{"compound": "amorphous SiO2 with 4.1×10¹⁴ OH/cm²", "system": "reaction [C4H9O3P]H* + Hf(NEtMe)4 → [C4H9O3P]Hf(NEtMe)3* + HNEtMe (Hf(NEtMe)4 = tetrakis(ethylmethylamido)hafnium) at a full inhibitor layer of butylphosphonic acid (bound by BuPO3H2 + OH* → PC4H10O3* + H2O; 3.4 per nm²), less one molecule per cell,, surface cell area 1.45 nm²", "method": "ωB97M-V//r2SCAN+rVV10", "remark": "not checked against measurements; a chelated product may be lower; one patch of a glass that a learned potential made; the slab has a lower form", "ΔE_rxn (separated reactants → adsorbed products) [eV]": -3.12, "ΔE, separated reactants → separated products [eV]": -2.33}
{"compound": "the reaction H2* → 2 H* on Si/Ti-terminated C54-TiSi2(131) (axes a < b < c)", "method": "r2SCAN+rVV10//rev-vdW-DF2", "remark": "not checked against measurements", "reaction energy E_rxn, non-interacting separate adsorbates [eV]": -0.08}
{"compound": "Zr2Al2O7 (amorphous)", "system": "reaction Zr-O + H2O → Zr-OH + H-O of one molecule with one Zr-O bond, for cleavage of one 2.18 Å bond selected for a low transition-state energy, where the attacked Zr has 6 O neighbors and the departing O has 3 Zr neighbors, with angles of 104° and 133° to the bond at that O", "method": "PBE0-D3(BJ) on r2SCAN+rVV10 geometries", "remark": "the same calculation in r2SCAN+rVV10 missed its lab check on reaction energies; a learned potential made the glass; other bonds change too; the search is unsure in glasses with a metal; the attacked bond doesn't fully break", "E(product) − E(empty glass) − E(free molecule) [eV]": -0.48}
{"compound": "surface step SiCl3OC(CH3)(CHC(CH3)(O))* → SiCl2OC(CH3)(CHC(CH3)(O))* + Cl* on the Si-terminated NiSi2(111) surface", "method": "RPBE//rev-vdW-DF2", "remark": "not checked against measurements; a lower, chelated state may have been missed", "reaction energy E_rxn, non-interacting separate adsorbates [eV]": -0.92}
{"compound": "reaction MoHCp(CO)3* + O* → MoH(cyclo[CCHCHCHCH])(CO)3* + OH* on Mo(110)", "method": "optB88-vdW//rev-vdW-DF2", "remark": "this method puts whole depositions too far uphill", "reaction energy E_rxn, non-interacting separate adsorbates [eV]": 1.17}
{"compound": "reaction MoI4* + SiH3* → MoI3* + SiH3I* on Si-terminated hexagonal MoSi2(10-11)", "method": "r2SCAN+rVV10//rev-vdW-DF2", "remark": "this method puts whole depositions too far uphill; the surface itself rearranges", "reaction energy E_rxn, non-interacting separate adsorbates [eV]": 0.78}
{"compound": "the reaction CH3C(CH3)CH3* → CH3C(CH2)CH3* + H* on N/Ti-terminated TiN(100)", "method": "r2SCAN+rVV10//rev-vdW-DF2", "remark": "not checked against measurements", "reaction energy E_rxn, non-interacting separate adsorbates [eV]": 0.62}
{"compound": "isomerization of the cyclic adsorbate cyclo[CCH(O)CHCHCHCH]* to ring-opened CHCHCHCHCCHO* on Ir(211)", "method": "rev-vdW-DF2", "remark": "not checked against measurements", "reaction energy E_rxn, non-interacting separate adsorbates [eV]": -0.98}
{"compound": "Rh(hfac)(CO)2* → Rh(CO)2* + hfac* on the Rh(111) surface", "system": "hfac: hexafluoroacetylacetonate", "method": "r2SCAN+rVV10//rev-vdW-DF2", "remark": "this method puts whole depositions too far uphill; the slab's lower magnetic state isn't used", "reaction energy E_rxn, non-interacting separate adsorbates [eV]": 0.09}
{"compound": "Cu(111): cyclo[CH2CH2CH2CHCH]* → cyclo[CH2CH2CHCHCH]* + H*", "method": "rev-vdW-DF2", "remark": "not checked against measurements", "reaction energy E_rxn, non-interacting separate adsorbates [eV]": 0.66}
{"compound": "amorphous Al2O3 with 7.2×10¹⁴ OH/cm²", "system": "reaction [C2H2N3]* + Mo(CO)6 → [C2H2N3]Mo(CO)5* + CO at a full inhibitor layer of 1,2,4-triazole (bound by triazole + OH* → C2H2N3* + H2O; 2.7 per nm²), less one molecule per cell,, surface cell area 1.11 nm²", "method": "HSE06-D3(BJ)//r2SCAN+rVV10", "remark": "not checked against measurements; one patch of a glass that a learned potential made; the separated products may be too high; the slab has a lower form", "ΔE, separated reactants → separated products [eV]": 0.12}
{"compound": "bond scission of adsorbed Co(PF3)3 that gives Co(PF3)2* and PF3* on the Si-terminated (111) surface of CoSi2", "method": "rev-vdW-DF2", "remark": "this method puts whole depositions too far uphill", "reaction energy E_rxn, non-interacting separate adsorbates [eV]": -1.08}
{"compound": "reaction Ti(CH3)F3* → TiF3* + CH3* on Al-terminated γ-TiAl(110)", "method": "rev-vdW-DF2", "remark": "this method puts whole depositions too far uphill", "reaction energy E_rxn, non-interacting separate adsorbates [eV]": 0.68}
{"compound": "bare (0001) face of ruthenium", "system": "reaction Ru(tmm)(CO)3 → Ru(tmm)(CO)3* (between the inhibitors; Ru(tmm)(CO)3 = tricarbonyl(trimethylenemethane)ruthenium) at a full inhibitor layer of acetylacetone (enol) (bound by Hacac → C5H7O2* + ½ H2; 2.5 per nm²), less one molecule per cell,, surface cell area 1.57 nm²", "method": "optB88-vdW//r2SCAN+rVV10", "remark": "not checked against measurements", "ΔE_rxn (separated reactants → adsorbed products) [eV]": -2.12}
{"compound": "GeO2 (amorphous)", "system": "reaction Ge-O + H2O → Ge-OH + H-O of one molecule with one Ge-O bond, for cleavage of one 1.75 Å bond selected for a low transition-state energy, where the attacked Ge has 4 O neighbors and the departing O has 2 Ge neighbors, with an Ge–O–Ge angle of 126°", "method": "r2SCAN on r2SCAN+rVV10 geometries", "remark": "the same calculation in r2SCAN+rVV10 missed its lab check on reaction energies; a learned potential made the glass", "E(product) − E(empty glass) − E(free molecule) [eV]": -0.59}
{"compound": "CHCHCHC* dissociation into CHCHC* + CH* on the silicon-terminated (210) surface of TiSi (b < c < a setting)", "method": "r2SCAN+rVV10//rev-vdW-DF2", "remark": "not checked against measurements", "reaction energy E_rxn, non-interacting separate adsorbates [eV]": 0.54}
{"compound": "F-covered Nb(110) (7.3 F atoms per nm² on the terrace)", "system": "etch step *NbF4 + *F → NbF5(g) (the Nb is an adatom, and takes F from the terrace), 1.23 nm² supercell", "method": "RPBE//r2SCAN+rVV10", "remark": "not checked against measurements", "reaction energy to the separated products [eV]": 1.67, "reaction energy to the adsorbed products, before desorption [eV]": 0.96, "product desorption energy [eV]": 0.72, "ΔE_r to the lowest-energy adsorbed product found [eV]": 0.66, "energy cost of releasing the gaseous product from its lowest adsorbed form found [eV]": 1.02}
{"compound": "amorphous TiO2 with 4.1×10¹⁴ OH/cm²", "system": "reaction O-[C6H11]* + Ru(EtCp)2 → O-Ru(EtCp)* + [C6H11]EtCp (Ru(EtCp)2 = bis(ethylcyclopentadienyl)ruthenium) at a full inhibitor layer of 3-hexyne (bound by hexyne + H* → C6H11*; 2.7 per nm²), surface cell area 1.46 nm²", "method": "r2SCAN+rVV10", "remark": "not checked against measurements; one patch of a glass that a learned potential made; the separated products may be too high", "ΔE, separated reactants → separated products [eV]": 1.82}
{"compound": "reaction of adsorbed Mo(NH)Cl4 with adsorbed H to produce adsorbed Mo(NH)Cl3 and HCl on the Mo/N-terminated (001) surface of β-Mo2N", "method": "r2SCAN+rVV10//rev-vdW-DF2", "remark": "this method puts whole depositions too far uphill; the program warned about an electronic state", "reaction energy E_rxn, non-interacting separate adsorbates [eV]": 1.34}
{"compound": "bare IrO2(110)", "system": "etch step HBr(g) → Br (on 1 Ir) + H (on 1 O) (HBr splitting its H-Br bond, starting over Ir and O), 1.20 nm² cell", "method": "rev-vdW-DF2//r2SCAN+rVV10", "remark": "not checked against measurements", "reaction energy from the separated reactants to the product [eV]": -2.83}
{"compound": "the reaction SiF3CH3* → SiF2CH3* + F* on Si-terminated tetragonal WSi2(112)", "method": "optB88-vdW//rev-vdW-DF2", "remark": "not checked against measurements", "reaction energy E_rxn, non-interacting separate adsorbates [eV]": -0.83}
{"compound": "Al(CH3)Cl2(a) → Al(CH3)Cl(a) + Cl(a) on NiAl(110)-Al/Ni", "method": "rev-vdW-DF2", "remark": "this method puts whole depositions too far uphill", "reaction energy E_rxn, non-interacting separate adsorbates [eV]": 0.27}
{"compound": "a-Si3N4 slab terminated by NH2 (4.3 nm⁻²) and NH (4.3 nm⁻²)", "system": "reaction N-H* + SiMe3(NMe2) → N-SiMe3* + HNMe2 (SiMe3(NMe2) = (dimethylamino)trimethylsilane), surface cell area 1.16 nm²", "method": "optB88-vdW//r2SCAN+rVV10", "remark": "not checked against measurements; its edge-sharing tetrahedra may be unusually reactive; one patch of a glass that a learned potential made; the slab has a lower form", "ΔE_rxn (separated reactants → adsorbed products) [eV]": -1.01, "ΔE, separated reactants → separated products [eV]": -0.43, "desorption energy of the gaseous by-product [eV]": 0.59}
{"compound": "otherwise clean Si(001)-2×1, with one As atom just under the site", "system": "reaction Cl* + H* → HCl(g) (recombinative desorption) at the two atoms of one dimer (Si-Cl and Si-H), 2.36 nm² cell", "method": "rev-vdW-DF2//r2SCAN+rVV10", "remark": "not checked against measurements", "reaction energy to the separated products [eV]": 2.65}